{"formula": "Hf2TiVN4", "sg": "Cmmm", "case": "+2% biaxial strain in the (001) plane", "xc": "DFT (PBEsol)", "electronic density of states near the Fermi level (within about 0.2 eV) [states/eV per atom]": 0.421, "spin polarization around the Fermi energy [%]": -9.96, "largest single-site spin moment (m_max) [μ_B]": 1.187, "ΔE vs. the undeformed cell [meV per atom]": 13.82, "half-trace of the in-plane stress tensor (compression negative) [GPa]": 10.70}
{"formula": "tetragonal ZrVC₂ (zirconium vanadium carbide)", "sg": "P4/mmm", "xc": "DFT (PBEsol)", "electronic density of states near the Fermi level (within about 0.2 eV) [states/eV per atom]": 0.469, "average Fermi velocity [10⁵ m/s]": 4.108, "GH [GPa]": 179.0, "E_Hill [GPa]": 436.4, "C11 [GPa]": 487.5, "C12 [GPa]": 169.5}
{"formula": "monoclinic AuHgPbSb₂ (gold mercury lead antimonide)", "sg": "Cm", "xc": "PBEsol+D3", "electronic density of states near the Fermi level (within about 0.2 eV) [states/eV per atom]": 0.389}
{"formula": "rutile NbO₂", "xc": "SCAN", "electronic density of states near the Fermi level (within about 0.2 eV) [states/eV per atom]": 0.459}